DFT results

monoclinic Y2Sc2InN5 [C2/m], neutral H_i, 30-atom cell, μi = μi(pure element) by r²SCAN -> ΔEf 1.0 eV
K2Sn2O3 [I213], neutral K interstitial, 28-atom cell, from the pure elements by WC (remark: doubtful: it includes the strain energy of another functional's geometry) -> ΔEf 2.6 eV
rhombohedral TiNbRu4Al2 [R-3m], neutral Ti_Nb, 32-atom cell, μi = μi(pure element) by PET-OMat-S (machine-learned potential) -> ΔEf -0.4 eV
ilmenite-type ZnTiO3 [R-3], neutral Zn vacancy, 40-atom cell, from the pure elements by GGA-PBEsol -> ΔEf 5.8 eV
trigonal HfTiS4 [P-3m1], neutral Ti_Hf, 24-atom cell, μi = μi(pure element) by PBE+D3(BJ) -> ΔEf 0.8 eV
L21-TiNi2Al, neutral V_Ti, 32-atom cell, μi = μi(pure element) by WC (remark: doubtful: it includes the strain energy of another functional's geometry) -> ΔEf 3.0 eV
trigonal Hf3ZrS8 [P-3m1], neutral V_S (site 2 of 4), 36-atom cell, μi = μi(pure element) by GGA-PBE (remark: doubtful: it includes the strain energy of another functional's geometry) -> ΔEf 3.8 eV
tetragonal InAlSb2 [P-4m2], neutral V_In, 32-atom cell, μi = μi(pure element) by r²SCAN -> ΔEf 3.0 eV
orthorhombic SiSn [Imm2], neutral Si_Sn (site 3 of 3), 30-atom supercell, Sn-rich conditions by SevenNet-0 (machine-learned potential) -> ΔEf -0.6 eV
trigonal TaWMoP3 [P3m1], neutral Ta_W, 24-atom cell, μi = μi(pure element) by optB88-vdW (remark: doubtful: it includes the strain energy of another functional's geometry) -> ΔEf -1.0 eV
rhombohedral RhPt [R-3m], neutral V_Rh, 32-atom supercell, Rh-rich conditions by PET-OMat-S (machine-learned potential) -> ΔEf 1.2 eV
hexagonal Al2CO [P-6m2], neutral V_C, 32-atom cell, μi = μi(pure element) by SevenNet-0 (machine-learned potential) -> ΔEf 3.0 eV